First-principles data

| crystal | symmetry | case | functional | average DOS within approximately ±0.4 eV of the Fermi level [states/eV per atom] | spin polarization P close to the Fermi level [%] | net spin magnetization integrated over the cell [Bohr magnetons] | highest spin moment of any atom [Bohr magnetons] |
|---|---|---|---|---|---|---|---|
| KLi6IrO6 | R-3m | neutral Li vacancy, 28-atom cell | HSE | 0.057 | -98.30 | 5 | 1.459 |